Calculated properties

We ran DFT-r2SCAN on Zn5TeSe4 (R3m) and found that its elastic constant (C11) is 107 GPa, its elastic constant (C12) is 41.5 GPa, its elastic constant (C13) is 35.3 GPa, its elastic constant (C33) is 115 GPa, its elastic constant (C44) is 24.9 GPa and its elastic constant (C14) is -10.0 GPa. When Gd3WO9B (P63) is calculated with r2SCAN and HSE06, the elastic constant (C11) is 223 GPa, the elastic constant (C12) is 93.8 GPa, the elastic constant (C13) is 87.4 GPa, the elastic constant (C33) is 231 GPa and the elastic constant (C44) is 57.1 GPa. When InAgSeS (Cc) is calculated with r2SCAN+rVV10 and r2SCAN, the elastic constant (C46) is -1.7 GPa. When Al2CuAgO4 (P-6m2) is calculated with DFT-r2SCAN, the elastic constant (C11) is 319 GPa, the elastic constant (C12) is 86.7 GPa, the elastic constant (C13) is 78.0 GPa, the elastic constant (C33) is 549 GPa and the elastic constant (C44) is 24.0 GPa. When VNbSrO6 (P3) is calculated with DFT-r2SCAN, the elastic constant (C15) is 20.9 GPa. When Al2Ag2TeS3 (C2) is calculated with DFT-r2SCAN, the elastic constant (C11) is 82.3 GPa, the elastic constant (C12) is 49.6 GPa, the elastic constant (C13) is 46.0 GPa, the elastic constant (C22) is 75.7 GPa, the elastic constant (C23) is 51.8 GPa and the elastic constant (C33) is 90.3 GPa. When WMg3N4 (Pmn21) is calculated with DFT-r2SCAN, the elastic constant (C11) is 229 GPa, the elastic constant (C12) is 102 GPa, the elastic constant (C13) is 92.4 GPa, the elastic constant (C22) is 227 GPa, the elastic constant (C23) is 91.2 GPa and the elastic constant (C33) is 162 GPa. We ran DFT-r2SCAN on RbVO2(SO4)·3H2O (P21) and found that its elastic constant (C46) is -1.8 GPa. When CuAlTeS (Cc) is calculated with DFT-r2SCAN, the elastic constant (C11) is 115 GPa, the elastic constant (C12) is 33.1 GPa, the elastic constant (C13) is 57.8 GPa, the elastic constant (C22) is 115 GPa, the elastic constant (C23) is 57.4 GPa and the elastic constant (C33) is 98.8 GPa. We ran DFT-r2SCAN on SnAg2SiS4 (Pmn21) and found that its elastic constant (C44) is 4.6 GPa, its elastic constant (C55) is 15.8 GPa and its elastic constant (C66) is 10.8 GPa. When Ho(CH3ON)2(HCO2)3 (C2) is calculated with DFT-r2SCAN, the elastic constant (C44) is 13.5 GPa, the elastic constant (C55) is 11.8 GPa, the elastic constant (C66) is 24.2 GPa, the elastic constant (C15) is 1.0 GPa, the elastic constant (C25) is -0.8 GPa and the elastic constant (C35) is -2.2 GPa. We ran DFT-r2SCAN on Be2Si2As3P (C2) and found that its elastic constant (C11) is 177 GPa, its elastic constant (C12) is 53.8 GPa, its elastic constant (C13) is 35.0 GPa, its elastic constant (C22) is 153 GPa, its elastic constant (C23) is 54.4 GPa and its elastic constant (C33) is 174 GPa. We ran r2SCAN+U on W3Ca2O8 (Cm) and found that its elastic constant (C44) is 74.0 GPa, its elastic constant (C55) is 64.5 GPa, its elastic constant (C66) is 30.1 GPa, its elastic constant (C15) is 11.3 GPa, its elastic constant (C25) is -9.4 GPa and its elastic constant (C35) is -29.6 GPa. When In2MgGeO6 (R3) is calculated with DFT-r2SCAN, the elastic constant (C15) is 5.7 GPa. We ran r2SCAN+rVV10 and r2SCAN on Al3AsSe3 (Cm) and found that its elastic constant (C44) is 34.3 GPa, its elastic constant (C55) is 24.6 GPa, its elastic constant (C66) is 18.4 GPa, its elastic constant (C15) is -1.2 GPa, its elastic constant (C25) is 5.2 GPa and its elastic constant (C35) is -12.6 GPa. We ran DFT-r2SCAN on ZnBeSi2As4 (I-4) and found that its elastic constant (C16) is 0.6 GPa. When LT-Li6PS5I is calculated with DFT-r2SCAN, the elastic constant (C11) is 49.8 GPa, the elastic constant (C12) is 20.0 GPa, the elastic constant (C13) is 18.9 GPa, the elastic constant (C22) is 50.0 GPa, the elastic constant (C23) is 16.8 GPa and the elastic constant (C33) is 48.1 GPa. When Zn4Te3Se (P-43m) is calculated with r2SCAN+rVV10 and r2SCAN, the elastic constant (C11) is 77.5 GPa, the elastic constant (C12) is 44.5 GPa and the elastic constant (C44) is 35.3 GPa. We ran DFT-r2SCAN on MgBaO2 (P3121) and found that its elastic constant (C11) is 144 GPa, its elastic constant (C12) is 64.1 GPa, its elastic constant (C13) is 55.8 GPa, its elastic constant (C33) is 140 GPa, its elastic constant (C44) is 45.2 GPa and its elastic constant (C14) is -3.4 GPa. We ran r2SCAN+U and HSE06 on W2AlMnO8 (Pc) and found that its elastic constant (C44) is 77.5 GPa, its elastic constant (C55) is 107 GPa, its elastic constant (C66) is 92.7 GPa, its elastic constant (C15) is -11.7 GPa, its elastic constant (C25) is -7.4 GPa and its elastic constant (C35) is -20.6 GPa. When Be2RbF5 (C2) is calculated with DFT-r2SCAN, the elastic constant (C44) is 16.5 GPa, the elastic constant (C55) is 20.7 GPa, the elastic constant (C66) is 20.3 GPa, the elastic constant (C15) is 6.0 GPa, the elastic constant (C25) is -15.3 GPa and the elastic constant (C35) is -0.9 GPa. We ran DFT-r2SCAN on Ta3SbP6O24 (R3) and found that its elastic constant (C11) is 100 GPa, its elastic constant (C12) is 38.0 GPa, its elastic constant (C13) is 40.2 GPa, its elastic constant (C33) is 70.2 GPa, its elastic constant (C44) is 47.2 GPa and its elastic constant (C14) is -16.7 GPa. When Sn2ZnSe4 (C2) is calculated with r2SCAN+rVV10 and r2SCAN, the elastic constant (C46) is -0.2 GPa. When Ag2MgTiSe4 (I-4) is calculated with r2SCAN+rVV10 and r2SCAN, the elastic constant (C11) is 66.5 GPa, the elastic constant (C12) is 50.1 GPa, the elastic constant (C13) is 50.1 GPa, the elastic constant (C33) is 61.4 GPa, the elastic constant (C44) is 10.5 GPa and the elastic constant (C66) is 12.4 GPa.